formula & system & method & remark & result \\
\hline
a-SiO$_2$ (4.1 OH/nm²) & Mo(CO)6 adsorbed on a full inhibitor layer of butyl(dimethylamino)dimethylsilane (bound by SiMe2(nBu)(NMe2) + H* → SiC6H15* + C2H7N; 2.1 per nm²), less one molecule per cell,, 1.45 nm² cell & transition-state theory on HSE06-D3(BJ)//r2SCAN+rVV10 & not checked against measurements; one patch of a glass that a learned potential made; the slab has a lower form; with estimated vibrations & Arrhenius activation energy of molecular desorption at 250 °C 0.52 eV; log10 k$_{des}$ (k$_{des}$ in s⁻¹) for desorption of the intact molecule at 150 °C 10.1; log10 k$_{des}$ (k$_{des}$ in s⁻¹) for desorption of the intact molecule at 250 °C 11.4; log10 k$_{des}$ (k$_{des}$ in s⁻¹) for desorption of the intact molecule at 350 °C 12.2 \\
β-Si$_3$N$_4$(0001) surface with OH and NH densities of 6.0 and 6.0 nm⁻², respectively & dimethylbis(methylcyclopentadienyl)hafnium adsorbed, 1.50 nm² cell & transition-state theory on optB88-vdW//r2SCAN+rVV10 & not checked against measurements; the slab has a lower form & Arrhenius activation energy of molecular desorption at 250 °C 0.80 eV; log10 k$_{des}$ (k$_{des}$ in s⁻¹) for desorption of the intact molecule at 150 °C 8.3; log10 k$_{des}$ (k$_{des}$ in s⁻¹) for desorption of the intact molecule at 250 °C 10.2; log10 k$_{des}$ (k$_{des}$ in s⁻¹) for desorption of the intact molecule at 350 °C 11.4; log10 k$_{des}$ (k$_{des}$ in s⁻¹) for desorption of the intact molecule at 450 °C 12.3 \\